Q: What does DFT-r2SCAN give for Hf3NiGe3 (20-1) (space group #12) (remark: on (20−1), next to Hf and Ni)?
A: The energy of H2's fragments side by side in r2SCAN is -1.06 eV.

Task: estimate the r²SCAN (on a learned potential's structures, which DFT didn't relax again where its forces were small, with any size correction from that potential's own relaxations) result for Ba2Sc2O5 (space group #12) (remark: here with no correction for the supercell's size).
Answer: migration barrier for O by vacancies in all three directions 1.73 eV

Q: What does r²SCAN+rVV10 give for MoAl31Bi16Sb16 (space group #5)?
A: The largest atomic moment is 2.19 μB, the magnetisation is 0.02 T and the lead of parallel spins over the best other order is 1 meV per magnetic atom.

Task: estimate the DFT-HSE06 result for Mg3O(OH)4 (space group P-3m1).
Answer: calculated least direct gap 5.84 eV

Task: estimate the r²SCAN+rVV10 result for Y3Pd2Ag3 (021) (space group #63).
Answer: work function 3.51 eV

Q: What does r²SCAN+rVV10, without spin-orbit coupling, at 300 K give for Li2CN2 (space group #139)?
A: The density-of-states mass of the electrons is 0.89 mₑ and the density-of-states mass of the holes is 2.80 mₑ.

Task: estimate the DFT-r2SCAN result for Sc10Ga3Sb3 (space group #38).
Answer: volume 21.9 Å³ per atom

Task: estimate the G0W0@HSE06 with spin-orbit coupling result for Bi8VSb7O32 (space group #2) (start: HSE06).
Answer: calculated band gap 3.22 eV

Q: What does the study of adsorption in HSE06+D4 (starting from r²SCAN's structures) give for Sr3Zr2O7 (001) (space group #139)?
A: The adsorption energy of F by HSE06+D4 is 0.686 eV.

Task: estimate the r²SCAN+rVV10 result for NaAsF6 (space group #225).
Answer: formation energy -2.60 eV per atom

Q: What does DFT-r2SCAN give for Ba2PI (space group #166)?
A: The formation energy is -1.71 eV per atom.

Q: What does DFT-HSE06 give for In6ReO12 (space group #148)?
A: The largest atomic moment is 0.45 μB, the magnetisation is 0.00 T and the lead of parallel spins over the best other order is -1 meV per magnetic atom.